cubic KNaTaAsO6 (space group F-43m, cubic) by r²SCAN → calculated band gap 3.0 eV
CdHfCl6 (space group R3), sheet, 3 layers by PBE+D3(BJ) → cleavage energy 0.2 J/m2